{"formula": "MgVO3", "sg": "Cmcm, #63", "case": "ε_biax = +0.8% in the (100) plane", "xc": "HISS", "lowest optical phonon at the zone centre (negative if imaginary) [cm⁻¹]": 109.6}